## hydrogen interstitial (H_i) in amorphous In-Sb oxide with In:Sb = 5:1, charge -1, with H bonded to In at 1.87 Å, In at 1.88 Å, In at 2.31 Å, and 2.35 Å from the nearest O
r²SCAN results
remark: a learned potential made the glass; this method's wavenumbers just missed their lab check
ω_max of H (harmonic): 1505 1/cm
Q_B(H): -0.44 e

## H_O (one H on an O site) in amorphous Ga-Sn-Zn oxide with Ga:Sn:Zn = 1:2:4, charge -1, with H bonded to Zn at 1.70 Å, Zn at 1.72 Å, and 2.64 Å from the nearest O
r²SCAN results
remark: a learned potential made the glass; this method's wavenumbers just missed their lab check
ω_max of H (harmonic): 1319 1/cm
Q_B(H): -0.45 e

## hydrogen interstitial (H_i) in amorphous In-La oxide with In:La = 5:1, charge -1, with H bonded to In at 1.84 Å, In at 2.41 Å, and 2.44 Å from the nearest O
r²SCAN results
remark: a learned potential made the glass; this method's wavenumbers just missed their lab check
ω_max of H (harmonic): 1397 1/cm
Q_B(H): -0.47 e